Simulation summary

Crystal & Space group & System & Method & Result \\
\hline
wurtz-stannite Cu2HgSe4Si & - & Hg-site Te (TeHg), 1 in every 4 substituted & r2SCAN & substitution energy E_sub 1.90 eV \\
MgCd2ZnSe4 & P3m1 & (11-20) surface, 8.4 Å film & HSE06 & theoretical E_g^dir 2.814 eV \\
AuCa4N2Sn(010) & Amm2, orthorhombic & thickness t = 7.0 Å & r2SCAN & DOS near E_F (about ±0.2 eV) 0.370 states/eV per atom \\
InPd2Pt6 & Imm2, orthorhombic & - & PBEsol & theoretical bandgap 0.00 eV \\